Calculated properties

r²SCAN gives Hf on Ru's site at the I2 stacking fault on (0001) in ruthenium metal (space group P6$_{3}$/mmc, No. 194) a net atomic charge of Hf from Bader analysis, site nearest the fault plane of 1.63 e, a d$_{NN}$(Hf), site closest to fault plane of 2.74 Å, a Bader charge of Hf far from the fault of 1.61 e, a Hf nearest-neighbour distance far from the fault plane of 2.705 Å and a relaxation volume far from the fault of 6.3 Å^3.
r²SCAN+rVV10 gives AlMe2Cl adsorbed on α-cristobalite SiO2(101) with 4.9 NH2 per nm² (coverage 0.61 per nm², intact) (remark: not checked against measurements; the surface is metastable, as it has a lower form) an adsorption energy referenced to half a gas-phase [AlMe2Cl]2 molecule of -1.08 eV.
ωB97M-V//ωB97X-D3(BJ) predicts that gaseous InCl(NEtMe)⁺ (rearranged, cation of: chloro(ethylmethylamido)indium) (remark: the ion is at best metastable) has a ground state multiplicity M of 1.
r²SCAN gives Si substituting for Al at the (211) twin boundary in θ-CuAl2 (2.71 solute atoms per nm²) (remark: may include another fault beside the boundary) a closest Si-Cu approach of 2.39 Å, a closest Si-Al approach of 2.62 Å, a Bader charge of the Si solute of -1.08 e and a GB expansion along the plane normal, referenced to the clean GB of -0.06 Å.
rev-vdW-DF2 gives Rh(CH2CHCH2)(CH2CHCH) adsorbed on Rh(211) a nearest-neighbor distance from adsorbate Rh to surface Rh of 2.63 Å, a minimum bond length from adsorbed-species carbon to surface rhodium of 2.08 Å, a minimum bond length from adsorbed-species hydrogen to surface rhodium of 1.96 Å, a max. Rh-C bond length (adsorbate) of 2.24 Å, a d$_{max}$(C-C) within the adsorbate of 1.47 Å and a d_C–H of the adsorbed species of 1.14 Å.
RPBE//r²SCAN+rVV10 gives the reaction Si-H* + Zr(NMe2)4 → Si-Zr(NMe2)3* + HNMe2 (ligand exchange on a hydrogen-ended surface) on Si(100)-(2×1)-H with singly H-terminated dimer atoms (1.18 nm² cell) (remark: not checked against measurements) a reactant adsorption energy (negative if bound) of 0.52 eV, a reaction energy from separated reactants to separated products of 0.58 eV, a reaction energy excluding product desorption (separated reactants to adsorbed products) of 1.04 eV and an E$_{des}$ of the gaseous product of -0.45 eV.
r²SCAN ΔSCF on r²SCAN+rVV10 geometries gives a Cl atom (bonded to Zn; accepting an H bond from O; one of 2 alike) of intact adsorbed ZnCl2 on hydroxylated α-Al$_{2}$O$_{3}$(0001) (15.3 bridging OH/nm²) (coverage 0.73 per nm²) (remark: its lab check passed, but had no case like this) a BE(Cl 2p3/2) relative to E$_{vac}$ of the surface prior to adsorption (single-line experimental calibration) of 202.47 eV.
LAK on r²SCAN geometries predicts that an In atom (neighbours O at 2.05, 2.09, 2.11, 2.18 and 2.23 Å; nearest metal In at 3.26 Å; 2.74 Å from the defect) at an O vacancy (charge +1; the missing O was bonded to 3 In and 1 Zn; nearest metals In at 1.7 Å, Zn at 2.4 Å, In at 2.7 Å, In at 2.9 Å and In at 2.9 Å) in amorphous In-Zn oxide (In:Zn = 5:1) (remark: not checked against measurements; a learned potential made the glass; it may ionize in a larger cell; the isotropic part lacks core polarization; this form is never the stable one in HSE06) has an isotropic hyperfine constant A$_{iso}$ of ¹¹⁵In of 224 MHz, a weakest principal hyperfine coupling to the indium-115 nucleus of 213 MHz, a second-strongest principal hyperfine coupling to the indium-115 nucleus of 215 MHz and a largest-magnitude principal value of the ¹¹⁵In hyperfine tensor of 244 MHz.